Simulation summary

Q: What does SevenNet-l3i5 (machine-learned potential) give for TiMo3 (Cmmm)?
A: The shear modulus (VRH average) is 41.25 GPa, the VRH-averaged elastic modulus E is 116.4 GPa, the VRH Poisson's ratio is 0.411, the longitudinal wave velocity of the polycrystalline aggregate is 5.605 km s⁻¹, the aggregate shear-wave velocity VS is 2.177 km s⁻¹ and the Debye temperature (elastic) is 291.5 K.